Computed values

When the molybdenum iron silicide MoFe3Si2 (space group P4/mmm) (-0.8% strain applied along the [001] axis) is calculated with MACE-MPA-0 (machine-learned potential), the energy relative to the unstrained cell is 0.585 meV/atom and the uniaxial stress, positive in tension is -2.129 GPa. We ran PET-OMat-S (machine-learned potential) on the barium calcium zinc telluride BaCaZnTe3 (space group Cmcm) (shear strain of +6.75% between the [001] and [100] directions) and found that its energy relative to the unstrained cell is 8.308 meV/atom and its shear stress is 1.142 GPa. We ran LDA on the aluminum telluride Al2Te5 (space group Cmc21) (+2% biaxial strain parallel to (001), zero out-of-plane strain) and found that its energy relative to the unstrained cell is 4.884 meV/atom and its mean in-plane stress, positive in tension is 1.188 GPa. We ran MEAM (force field) on MoPt2 (space group Immm) (-3% uniaxial strain along [010]) and found that its energy relative to the unstrained cell is 8.035 meV/atom and its uniaxial stress, positive in tension is -5.680 GPa. When InGaAsSb (space group Pmm2) (-1.5% uniaxial strain along [100]) is calculated with MACE-MPA-0+D3(BJ) (machine-learned potential), the energy relative to the unstrained cell is 0.986 meV/atom and the uniaxial stress, positive in tension is -0.749 GPa. When Ga2AlAs3 (space group P3m1) (+1.2% biaxial strain in the (0001) plane) is calculated with PET-OMat-S (machine-learned potential), the energy relative to the unstrained cell is 3.111 meV/atom and the mean in-plane stress, positive in tension is 1.717 GPa. We ran r2SCAN+D3(BJ)-ATM on BeHg3S4 (space group I-42m) (+0.5% biaxial strain in the (001) plane) and found that its energy relative to the unstrained cell is 0.221 meV/atom and its mean in-plane stress, positive in tension is 0.318 GPa. When 3C-SiC (space group F-43m) (biaxially strained by +1% in the (110) plane) is calculated with r²SCAN, the energy relative to the unstrained cell is 3.727 meV/atom and the mean in-plane stress, positive in tension is 5.686 GPa.